Compound, Case, Functional, Remark, out-of-plane IR intensity per cell [km/mol]
Q³ α-cristobalite SiO2(101) surface (4.9 SiOH nm⁻²), "band of the Hf-Cl stretch of Cl bonded to Hf (one mode per cell) at the reacting site after the step La-O-H* + HfCl4 → La-O-HfCl3* + HCl (earlier: LaCp3 binds at O-H and loses Cp as CpH, then H2O replaces the grafted group's Cp with OH, releasing CpH (twice)), 1.6 nm² supercell", rev-vdW-DF2, "not checked against measurements; the product may have lower forms; less sure, as it couples to atoms that were held", 1.4